First-principles data

Crystal & Case & Method & Remark & Dopant segregation energy referenced to the central layers of the film (negative values favour segregation) [eV per Al] \\
\hline
vacuum-separated ZrO2 (010) slab containing 6 cation planes and constructed from the non-centrosymmetric orthorhombic structure (space group Pca2_1) & polar axis c, 2×1 cell, bare, doped with 2 Al for Zr and 1 O vacancy per 54 Å² cell, dopants in the second cation layer & PBEsol on r2SCAN+rVV10 geometries & the same calculation in r2SCAN+rVV10 missed its lab check; the doped film is only metastable with the dopants in the middle; includes a rearrangement of a face with the dopants in the middle & -0.074 \\
free-standing (001) slab of antipolar orthorhombic (Pbca) HfO2 with 6 cation layers & indexed on a 10.0 × 5.2 × 5.0 Å cell, bare, doped with 2 Al for Hf and 1 O vacancy per 52 Å² cell, dopants in the outermost cation layer & one-shot HSE06 on r2SCAN+rVV10 orbitals and geometries & the same calculation in r2SCAN+rVV10 missed its lab check; the doped film is only metastable with the dopants in the middle & -1.239 \\